Simulation summary

r²SCAN on HSE06 geometries run on 4H-SiC, B-C pair (B_Si–C_i), 4H polytype, charge 0, spin 1/2, on the hexagonal site of Si, about Cs symmetry, nucleus: C with 1 C at 1.52 Å and 3 Si at 1.86 to 1.99 Å, 1.52 Å from the atom with the most spin (remark: in a test radical the isotropic part was over 25% off the all-electron value) finished: isotropic ¹³C hyperfine coupling constant = -19.1 MHz, dipolar part of the ¹³C hyperfine interaction, (A∥ − A_iso)/2 = 2.53 MHz